First-principles data

With PBEsol, we obtain for the (100) InPt$_{2}$Pr$_{2}$ surface [P4/mbm] (7.7-Å-thick slab) a density of states within about 0.2 eV of the Fermi energy of 3.003 states/eV per atom, a DOS spin polarization near E$_{F}$ of 80.12 % and a maximum atom-resolved spin moment of 2.207 μB.

With HSE06, we obtain for the (11$\bar{2}$0) Y$_{3}$C surface [R$\bar{3}$m] (8.9-Å-thick slab) (remark: doubtful: it includes the strain energy of another functional's geometry) a surface energy per unit area of 1.2 J/m².

With WC, we obtain for La substituting for Ca in CaRhAl5 [P4/mmm] (1 in 4) (remark: doubtful: it includes the strain energy of another functional's geometry) a ΔE$_{sub}$ of -0.5 eV.

With HISS+SOC, we obtain for TlCs$_{2}$Sb [Imm2] a calculated E$_{g}$ (direct) of 0.659 eV.